Calculated properties

Compound; Space group; Case; Functional; Remark; E_form [eV]
Fe₃PtNi₄; I4/mmm, tetragonal; neutral V_Fe (next to 4 Fe and 8 Ni), 32-site supercell, all Δμ = 0 relative to the elemental phases; PBEsol; -; 1.5
ordered Ga₂.₅Al₀.₅N₂As; Cm, monoclinic; neutral V_Ga (site 5 of 5), 36-site supercell, all Δμ = 0 relative to the elemental phases; HSE06; doubtful: it includes the strain energy of another functional's geometry; 3.6
MgCdZnO₃; P2/m, monoclinic; neutral V_O (next to 2 Cd and 4 Mg), 24-site supercell, all Δμ = 0 relative to the elemental phases; HSE06; doubtful: it includes the strain energy of another functional's geometry; 4.2
Ca₂PtSi; R3m, rhombohedral; neutral Si_Pt, 28-site supercell, all Δμ = 0 relative to the elemental phases; r2SCAN; doubtful; 1.5
ScInCrF₆; C2, monoclinic; neutral Fᵢ, 27-site supercell, all Δμ = 0 relative to the elemental phases; optPBE-vdW; doubtful: it includes the strain energy of another functional's geometry; -3.7
NaMgSO₄F; C2/c, monoclinic; neutral V_F, 32-site supercell, all Δμ = 0 relative to the elemental phases; HSE06; doubtful: it includes the strain energy of another functional's geometry; 6.9
MoNiB2; Pnma; neutral Ni vacancy, 32-atom cell, from the pure elements; PET-OMat-S (machine-learned potential); -; 1.5
YPd₉In₂; P4/mmm, tetragonal; neutral V_Pd (site 2 of 4), 24-site supercell, all Δμ = 0 relative to the elemental phases; PET-OMat-S (machine-learned potential); -; 1.0